Compound & Case & Theory & Remark & Quadrupole coupling C_Q of ¹⁷O [MHz] \\
\hline
InGaZnO$_4$ with an amorphous structure & O atom (bonded to 2 In and 1 Zn; 3.93 Å from the defect) at interstitial H (charge -1; as a hydroxyl; nearest metals Zn at 2.5 Å, Zn at 2.5 Å, Ga at 2.7 Å, In at 2.9 Å and Ga at 3.0 Å) & LAK on r²SCAN geometries & such values missed their lab check; a learned potential made the glass; it may ionize in a larger cell; metals trap two of the electrons, and in HSE06 such forms are almost never as stable as charge +1 & 4.39 \\